Calculated properties

compound; symmetry; case; method; remark; defect formation energy [eV]
Ca2RhN2; I4/mmm; neutral H interstitial, 25-atom cell, from the pure elements; TM; doubtful: it includes the strain energy of another functional's geometry; -0.30
CrMoC; P3m1, trigonal; Cr_i[0], pure-element reservoirs, 27-atom supercell; PET-OMat-S (machine-learned potential); -; 4.56